First-principles data

Compound, Space group, Functional, Result
Ag7Tl, "Fm-3m, No. 225", SevenNet-0 (machine-learned potential), ΔE_f 0.06 eV atom⁻¹
ordered Hf0.5Zr0.5WC2, "P2/m, No. 10", r2SCAN, bulk modulus K 310 GPa
PbZnSe2, "C2/m, No. 12", r2SCAN, harmonic average of the effective mass of holes over crystal directions 0.547 m_0
TaNiGe, "P4/nmm, No. 129", SevenNet-0 (machine-learned potential), "isotropic shear modulus μ (Hill approximation) 35.24 GPa; E_Hill 99.43 GPa; ΔE relative to Pnma 5.34 meV/atom; ν (Hill average) 0.411; speed of sound (longitudinal, polycrystalline) 4.414 km/s; S-wave velocity of the polycrystalline material 1.719 km/s"